amorphous InGaZnO4 with a low mass density of 5.24 g cm⁻³, Zn atom (bonded to 4 O; 3.17 Å from the defect) at an O vacancy holding one H (charge -1; as H on metal; the missing O was bonded to 1 In, 1 Ga and 1 Zn; nearest metals In at 1.5 Å, Ga at 1.7 Å, Zn at 1.9 Å, Zn at 3.4 Å and Zn at 3.4 Å) | r2SCAN meta-GGA (remark: such values missed their lab check; a learned potential made the glass; metals trap two of the electrons, and in HSE06 such forms are almost never as stable as charge +1) | C_Q(⁶⁷Zn) -12.6 MHz | asymmetry parameter of the nuclear quadrupole interaction 0.88